Simulation summary

| Compound | System | Functional | Remark | IP_vert [eV] | Adiabatic ionization energy (cation is a weakly bound complex of fragments) [eV] | AEA (anion consists of loosely bound fragments) [eV] | VDE of the anionic complex of weakly interacting fragments [eV] |
|---|---|---|---|---|---|---|---|
| gaseous GaF3(OMe2) | name: (dimethyl ether)trifluorogallium | r2SCAN-D4//ωB97X-D3(BJ) | not checked against measurements | 11.54 | 10.41 | 0.93 | 3.52 |